Calculated properties

PrSr2SbO6 (space group #225) by r²SCAN => density 5.71 g/cm³, energy above competing phases 97 meV/atom [experiment: PrSr2SbO6 (tetragonal): density 6.02 g/cm³]
Co2TiGa (space group Fm-3m) by r²SCAN => shear modulus 110 GPa, Young's modulus 274 GPa
Cd2HgTe3 (space group #36) by AMSET without the carriers' screening of phonons (r2SCAN's bands fitted to HSE06's, with spin-orbit coupling) => share of polar phonons in the pure crystal's scattering of electrons at 600 K 96 %, ratio of the best axis's peak power factor with electrons at 600 K by AMSET to the worst axis's at that doping 1.2, peak power factor with electrons at 600 K by AMSET along the best axis 4.4 μW/(cm K²), conductivity with 10¹⁹ electrons per cm³ at 600 K by AMSET 361 S/cm, mobility with 10¹⁹ electrons per cm³ at 600 K by AMSET 225 cm²/(V s)
Tm2Ho3S6 (131) surface (space group #12) by r²SCAN => work function 2.53 eV
Sn2FeMgO6 (space group #1) by harmonic phonons in HSE06 (with PBEsol+U's Born charges) => root-mean-square displacement of Mg along one axis at 298 K by HSE06 0.077 Å, mean frequency of Mg's vibrations by HSE06 299 cm⁻¹
Bi2SrTe4 (space group #166) by strained cells' stresses (r2SCAN+rVV10) => longitudinal modulus, as AMSET was given it 55 GPa
NdBa2SbO6 (space group #148) by r2SCAN+rVV10 (remark: 4f moments left out) => net moment 0.00 μB per atom
manganese tetraboride (MnB4) (space group #58) by r²SCAN => mean ε2 of the transitions between bands from 800 to 2500 nm 13.4, mean absorption of a small sphere in water from 700 to 1350 nm 4.136 μm² per μm³, mean absorption of a small sphere in water from 400 to 700 nm 7.9 μm² per μm³
Ni13Y4C4 (space group #65) by r²SCAN => volume 12.7 Å³ per atom
SrGa2Te4 (space group Cccm) by r²SCAN => lattice thermal conductivity along a at 300 K by the Boltzmann equation in r2SCAN 2.34 W/(m K), lattice thermal conductivity along b at 300 K by the Boltzmann equation in r2SCAN 1.13 W/(m K), lattice thermal conductivity along c at 300 K by the Boltzmann equation in r2SCAN 1.16 W/(m K), free path beyond which half of the heat is carried at 300 K by the Boltzmann equation in r2SCAN 21.0 nm, mean lattice thermal conductivity with one isotope of each element at 300 K by the Boltzmann equation in r2SCAN 1.57 W/(m K), share of the heat-carrying phonons' scattering that is by four-phonon collisions at 300 K by the Boltzmann equation in r2SCAN 9.1 %
Ti2ZrCaO7 (space group #2) by HSE06 => energy of formation -3.36 eV per atom [experiment: Ti2ZrCaO7 (zirconolite, C2/c): formation enthalpy -3713.8 kJ/mol, or -3.4992 eV/atom (298.15 K, oxide melt solution calorimetry)]
PtPb2O4 (space group #55) by HSE06 => calculated band gap 1.40 eV
CuMg14ZnO16 (space group Cmmm) by r2SCAN+U => highest vibration at Γ, without the longitudinal shift 626 cm⁻¹, share of the strongest infrared line in the strength of all 16 %, strength of the strongest infrared line 3138 km/mol per formula unit, strength per volume of all the infrared lines 64.42 km/mol per Å³, frequency of the strongest infrared line 388 cm⁻¹
MoNb15O40F (space group #5) by DD-r2SCANH with spin-orbit coupling => excess of the least direct gap over the band gap by DD-r2SCANH 0.15 eV
RhSbAs (010) surface (space group #14) by r²SCAN => surface energy 1.13 J/m²
Nb2La3N6 (space group #139) by optB86b-vdW => density 6.87 g/cm³, energy above competing phases -158 meV/atom, states at Fermi level 0.19 per eV per atom